Computed values

| crystal | system | method | remark | minimum segregation energy over all sites, relative to a substitutional site in bulk CuAl2 (negative if bound) [eV] |
|---|---|---|---|---|
| Ti substituting for Cu at the (101)[010] symmetric tilt grain boundary in θ-CuAl2 | one solute atom per 0.92 nm² | RPBE | not checked against measurements; a lower structure of the clean boundary exists; the solute relaxes over 1 Å off that site | -0.23 |